Simulation summary

Q: What does r2SCAN+rVV10 give for HgAgY (Pmmm)?
A: The volume is 22.4 Å³/atom.

Q: What does r2SCAN meta-GGA give for Al2BP3O12 (P1)?
A: The volume is 13.2 Å³/atom.